Computed values

aqueous reaction Si(CH3)3(OSi(OH)3) + H2SO4 → Si(CH3)3(OS(O)2(OH)) + Si(OH)4, solutes in molecular (undissociated) form, 1 M in pure water, implicit solvation only
functional: DLPNO-CCSD(T)/CBS//B3LYP-D4 plus ωB97M-V/SMD solvation
remark: checked against only a few measurements
ΔG of reaction (25 °C): -5.2 kJ/mol

polar Pca2₁ phase of Hf0.5Zr0.5O2 with 6.25 cat.% Si, (111) film, 0% biaxial strain, Hf15Zr15Si2O64 SQS cell, homogeneous polarization switching via the tetragonal phase
functional: DFT-PBEsol
remark: not checked against measurements; the tetragonal structure is distorted
polarisation switching barrier: 26.6 meV per formula unit
energy difference between the reversed and initial states at fixed dopant positions: 9.6 meV per formula unit
spontaneous polarisation along c, taken as half the switched charge: 45.5 μC cm⁻²

amorphous SiO2 with 4.1 OH per nm², carrying the product of O-H* + Ru(C6H6)(chd) → O-Ru(C6H6)(chd·H)*, reaction Ru(C6H6)(chd·H)* + H2 → RuH(C6H6)(chd·H)* + H* (with that H on an atom that held the fragment, and then RuC12H16 leaves to the gas), lateral cell area: 1.45 nm²
functional: ωB97M-V//r²SCAN+rVV10
remark: not checked against measurements; a lower path may exist; one patch of a glass that a learned potential made; the precursor's own reaction is doubtful; the reference surface relaxed to a lower form; the slab has a lower form
ΔE‡ (from the adsorbed state): 0.82 eV
energy of the transition state with respect to the separated reactants: 0.71 eV

bare Cu(111), C atom (bonded to 2 H and 2 C) of intact adsorbed CpH, coverage 1.14 per nm²
functional: RPBE ΔSCF on r²SCAN+rVV10 geometries
remark: its lab check passed, but had no case like this
C 1s binding energy (referenced to the Fermi level, calibrated to one measured line): 284.96 eV

GaP (gallium(III) phosphide) (space group F-43m), Sn replacing Ga at the coherent twin interface with (111) twin plane, ortho-twin, in the +1 charge state
functional: r²SCAN (VASP)
remark: not checked against measurements; uncertain by about 0.005 eV from the potential step across the fault
dopant segregation energy at the site closest to the fault plane, taken from the side of the polar fault with the lower dopant energy, negative values meaning segregation is favored: -0.025 eV

gaseous InClBr, name: bromochloroindium
functional: ωB97M-V//ωB97X-D3(BJ)
remark: not checked against measurements
IP_vert: 8.91 eV
adiabatic ionization energy: 7.94 eV
vertical first electron affinity: 2.70 eV
adiabatic electron affinity: 3.31 eV
vertical electron detachment energy of the anion: 3.71 eV

amorphous Al3O3N with one added Mg atom, charge state +2, averaged over cells
functional: DFT-r2SCAN
remark: a learned potential made the glass
Mg Bader charge, initial configuration of migration: 1.75 e
N↑ − N↓ in the initial state of migration: 0 μB
first-neighbor distance of Mg at the starting point of the migration path: 1.92 Å
strain energy of the amorphous host at the initial state of the hop: 2.56 eV

orthorhombic molybdenum nickel boride, r²SCAN geometry, a < b < c setting
functional: PBEsol + Boltzmann transport with a constant mean free path
remark: not checked against measurements
three-axis average of the transverse orbital MR at a field-mean free path product of 100 T nm: 2.6 %
three-axis average of the transverse orbital MR at a field-mean free path product of 1000 T nm: 64 %
orbital Δρ∥/ρ0 averaged over three axes at Bℓ = 100 T·nm: 1.3 %
orbital Δρ∥/ρ0 averaged over three axes at Bℓ = 1000 T·nm: 24 %